First-principles data

[r2SCAN on HSE06 geometries] monoclinic ZrO2 (P21/c), Si–Nb complex (Si_Zr–Nb_Zr), q = 0, S = 1/2, approximately C1 symmetry: net unpaired spin on all niobium atoms combined = 0.71 electrons, net unpaired spin on all oxygen atoms combined = 0.20 electrons, net unpaired spin on all silicon atoms combined = 0.00 electrons, net unpaired spin on all zirconium atoms combined = 0.09 electrons